Computed values

PET-OMat-S+D3(BJ) (machine-learned potential) gives LuScCl6 (R3) a formation energy of -2.5 eV/atom.
PBEsol gives TiPbCSn (No. 156) a formation energy of 0.7 eV/atom.
PET-MAD-S 1.6 (machine-learned potential) gives K5LiSe3 (P-62m) a formation energy of -1.2 eV/atom.
SevenNet-l3i5 (machine-learned potential) gives Li4In2PbSn (No. 166) a formation energy of -0.3 eV/atom.
RPBE predicts that MgCdO2 (No. 123) has a formation energy of -1.7 eV/atom.
MACE-MPA-0 (machine-learned potential) predicts that CeMg2Si2-type BaPd2As2 (remark: doubtful: it relaxed to a cell whose proportions differ from the given one's by over 8%) has a formation energy of -0.8 eV/atom.
PBE predicts that Sr2ZrHfO6 (No. 12) has a formation energy of -3.3 eV/atom.
PBE predicts that In3AsSb2 (No. 44) has a formation energy of -0.2 eV/atom.
r²SCAN+D3(BJ) gives Ga2In3As5 (No. 160) a formation energy of -0.4 eV/atom.
r²SCAN+rVV10 predicts that Si3C (No. 156) has a formation energy of 0.3 eV/atom.
PBEsol gives MgCu4O5 (No. 166) (remark: doubtful) a formation energy of -0.9 eV/atom.
PET-MAD-S 1.6 (machine-learned potential) predicts that ZnSnSeTe (No. 187) (remark: doubtful: it includes the strain energy of another functional's geometry) has a formation energy of -0.3 eV/atom.
WC gives AgCu2In (No. 216) (remark: doubtful: it includes the strain energy of another functional's geometry) a formation energy of 0.1 eV/atom.
r2SCAN gives TaCoNiAl (No. 99) (remark: doubtful: it includes the strain energy of another functional's geometry) a formation energy of -0.4 eV/atom.
r²SCAN+rVV10 predicts that Ca4ZnBi (No. 99) (remark: doubtful: it includes the strain energy of another functional's geometry) has a formation energy of -0.5 eV/atom.
PBEsol predicts that NbCoNi2Al2 (No. 38) has a formation energy of -0.4 eV/atom.
PBEsol predicts that Hf3Zr3CN5 (P2/m) has a formation energy of -1.8 eV/atom.
r2SCAN predicts that Cu11Ni (No. 187) (remark: doubtful: it includes the strain energy of another functional's geometry) has a formation energy of 0.0 eV/atom.
SevenNet-l3i5 (machine-learned potential) gives Ruddlesden–Popper Li2SrNb2O7 (No. 139) a formation energy of -2.6 eV/atom.
PET-OMat-S (machine-learned potential) gives MgSnS2 (P4/mmm) a formation energy of -0.8 eV/atom.
revPBE gives ZrNF (No. 215) a formation energy of -2.5 eV/atom.
PBE+U gives NaMn5F12 (No. 65) a formation energy of -2.9 eV/atom.
PBEsol predicts that CoNi (Fd-3m) has a formation energy of 0.0 eV/atom.
SCAN gives PbSi3C2Ge2 (No. 35) (remark: doubtful: it includes the strain energy of another functional's geometry) a formation energy of 0.4 eV/atom.